First-principles data

wurtzite-type Al0.67Sc0.33N with gallium substituted on 16.7% of the cation sites, (0001)-oriented film at -1% biaxial strain, single Al24Sc16Ga8N48 special quasirandom structure, lowest unconstrained polarization-switching path found for 48 formula units; DFT-LDA (remark: not checked against measurements); polarisation switching barrier 75.1 meV per formula unit
wurtzite-type Al0.75Sc0.25N with gadolinium substituted on 2.08% of the cation sites, fully relaxed, one Al35Sc12GdN48 SQS, lowest unconstrained polarization switching pathway found for 48 f.u.; r2SCAN+rVV10 (remark: not checked against measurements); polarisation switching barrier 74.8 meV per formula unit
wurtzite-type ZnO with magnesium substituted on 75% of the cation sites, fully relaxed, one Mg36Zn12O48 SQS, lowest unconstrained polarization switching pathway found for 48 f.u.; r2SCAN meta-GGA (remark: not checked against measurements; the path passes a structure below both polar states; its saddle is one of uniform reversal); polarisation switching barrier 15.7 meV per formula unit
polar o-HfO2 with 6.25% of the cations replaced by Y, placed by filling adjacent cation planes normal to its b axis in turn, and 1.56% of the O sites vacant for compensation, zero stress, Hf30Y2O63 supercell, homogeneous switching with the polar and spacer layers exchanging roles; DFT (PBEsol) (remark: not checked against measurements; another path to the same state is lower); polarisation switching barrier 97.8 meV per formula unit
HfO2:Lu (Pca2₁, 12.5% cation-site substitution, 3.12% of O sites vacant for charge balance), stress-free, one Hf28Lu4O62 SQS, homogeneous ferroelectric reversal, oxygen shifting across the cation planes via the Pbcm phase; HSE06 on r2SCAN+rVV10 geometries (remark: not checked against measurements); polarisation switching barrier 223.4 meV per formula unit
wurtzite-type ZnO with magnesium substituted on 50% of the cation sites, (0001) film, +3% biaxial strain, Zn24Mg24O48 SQS cell, homogeneous polarization switching via the h-BN-like structure; HSE06 on r2SCAN+rVV10 geometries (remark: not checked against measurements); polarisation switching barrier 56.5 meV per formula unit
wurtzite-type GaN with indium substituted on 50% of the cation sites, zero stress, single Ga24In24N48 SQS, homogeneous polarization switching via the nonpolar h-BN-like phase; r2SCAN meta-GGA (remark: not checked against measurements); polarisation switching barrier 379.9 meV per formula unit; energy of the switched state referenced to the as-built state, dopants staying on the same sites 0.8 meV per formula unit; ½ΔP on switching, c-axis component 118.2 μC/cm²
polar orthorhombic (Pca21) HfO2, (001) film at -1% biaxial strain, uniform polarization reversal with the polar and spacer layers swapping roles; r2SCAN meta-GGA (remark: not checked against measurements); polarisation switching barrier 88.6 meV per formula unit; ½ΔP on switching, c-axis component 55.4 μC/cm²